GGA-PBEsol run on cobalt gallium oxide CoGa2O6 (Pnnm), FM spin arrangement finished: average DOS within approximately ±0.4 eV of the Fermi level = 0.508 states/eV per atom, DOS spin polarization near EF = -68.88 %, max. atomic spin moment ms = 1.159 μ_B
PET-OMat-S (machine-learned potential) run on Zr4N (Pm-3m) (remark: without LO-TO splitting) finished: highest optical phonon frequency at Γ = 446 cm-1
GGA-PBEsol run on barium strontium nickel oxide Ba3SrNi4O8 (Imm2) (remark: doubtful: the gap is so narrow that the bands may be inverted) finished: electron effective mass m* = 1.86 m0
r²SCAN+D3(BJ) run on hafnium tin sulfide HfSn2S6 (C2/m) finished: theoretical band gap = 1.05 eV
r²SCAN run on Ir-Ag-Cu-Al compound IrAg2CuAl4 (P3m1), +0.5% (0001) biaxial strain finished: (0001) out-of-plane strain = -0.450 %
LDA run on Te2Se (R3m), at p = 1 GPa finished: average volume per atom = 27.7 Å^3/atom
r²SCAN run on magnesium phosphide Mg7P3 (P6_3mc) finished: theoretical band gap = 0.00 eV
vdW-DF-C09 run on titanium iridium nitride Ti3IrN (Pm-3m) finished: average DOS within approximately ±0.2 eV of the Fermi level = 0.760 states/eV per atom
GGA-PBEsol run on chromium nickel sulfide CrNi3S4 (P-43m) finished: heat of formation = -0.59 eV/atom
PBEsol+SOC run on Ca3GdNP2 (Immm) finished: max. atomic spin moment ms = 6.714 μ_B, highest atom-resolved orbital moment mL in absolute value = 0.032 μ_B
GGA-PBEsol run on L12 Ni3Pt finished: bulk elastic modulus = 237 GPa
LDA run on Li-Pt compound Li7Pt2 (P-31m) finished: bulk elastic modulus = 48 GPa